Computed values

At the r2SCAN meta-GGA level, Al2S3 (Fddd) shows an electron density of states mass of 0.98 m_e, an effective density of conduction states at 300 K of 2.4e+19 per cm³, a distance to the next conduction band of 0.00 eV, a hole mass of 0.96 m_e, a hole density of states mass of 3.1 m_e and an effective density of valence states at 300 K of 1.3e+20 per cm³. According to r2SCAN+U, rhombohedral K₂HgUCl₆ (R3) has an electron density of states mass of 19 m_e, an effective density of conduction states at 300 K of 2e+21 per cm³, a distance to the next conduction band of its spin of 0.48 eV, a distance to the conduction bottom of the other spin of 1.03 eV, a hole mass of 6.6 m_e and a hole density of states mass of 4.1 m_e. According to r2SCAN+rVV10, monoclinic SrHoAgTe₃ (P2₁/m) has an electron density of states mass of 0.58 m_e, an effective density of conduction states at 300 K of 1.1e+19 per cm³, a distance to the next conduction band of 0.36 eV, a hole mass of 0.54 m_e, a hole density of states mass of 0.87 m_e and an effective density of valence states at 300 K of 2e+19 per cm³. According to r2SCAN meta-GGA, tetragonal TlGdCu₂F₈ (I422) has an electron density of states mass of 5.9 m_e, an effective density of conduction states at 300 K of 3.6e+20 per cm³, a distance to the next conduction band of its spin of 0.03 eV, a distance to the conduction bottom of the other spin of 3.07 eV, a hole mass of 8.5 m_e and a hole density of states mass of 18 m_e. According to r2SCAN+U, orthorhombic MgTi₂O₄ (Imma) has an electron density of states mass of 11 m_e, an effective density of conduction states at 300 K of 8.9e+20 per cm³, a distance to the next conduction band of its spin of 0.15 eV, a hole mass of 4.6 m_e, a hole density of states mass of 4.7 m_e and an effective density of valence states at 300 K of 2.6e+20 per cm³. According to r2SCAN meta-GGA, La3AuSiS7 (P63) has an electron density of states mass of 1.8 m_e, an effective density of conduction states at 300 K of 6.1e+19 per cm³, a distance to the next conduction band of 0.43 eV, a hole mass of 0.87 m_e, a hole density of states mass of 3.7 m_e and an effective density of valence states at 300 K of 1.8e+20 per cm³. According to r2SCAN+rVV10, rhombohedral CeOI₂ (R3m) has an electron density of states mass of 44 m_e, an effective density of conduction states at 300 K of 7.4e+21 per cm³, a distance to the next conduction band of 0.08 eV, a hole mass of 0.81 m_e, a hole density of states mass of 1.5 m_e and an effective density of valence states at 300 K of 4.8e+19 per cm³. At the r2SCAN meta-GGA level, Ba2HfZrO6 (Fm-3m) shows an electron density of states mass of 1.5 m_e, an effective density of conduction states at 300 K of 4.5e+19 per cm³, a distance to the next conduction band of 0.00 eV, a hole mass of 2.1 m_e, a hole density of states mass of 6.9 m_e and an effective density of valence states at 300 K of 4.5e+20 per cm³.